crystal; symmetry; functional; volume [Å³/atom]
ordered AlP0.5Sb0.5; P3m1, no. 156; r²SCAN; 24.7